Simulation summary

We ran TASK on C on O's site with added H near the interface of amorphous Al2O3 on β-Ga2O3(-201) (0.8 Å inside β-phase Ga2O3 from interface #1) (remark: one site in one model; a metastable level in HSE06; the passivant doesn't stay bonded at the defect; the defect moves or rebonds away from this site; an unsure charge correction; the same calculation in HSE06 missed its lab check) and found that its thermodynamic transition level ε(+7/+6) relative to the β-Ga2O3 VBM is 3.29 eV. When an oxygen vacancy (V_O) in the vicinity of the β-Ga2O3(010)/amorphous SiO2 interface (distance to interface 1 = 0.4 Å, in a-SiO2, nearest neighbors 2 × Ga, 1 × Si) is calculated with r2SCAN (remark: one site in one model; a metastable level in HSE06; not converged with the cell's size; the same calculation in HSE06 missed its lab check), the thermodynamic transition level ε(+2/+1) relative to the β-Ga2O3 VBM is 2.75 eV and the thermodynamic transition level ε(+1/0) relative to the β-Ga2O3 VBM is 1.59 eV.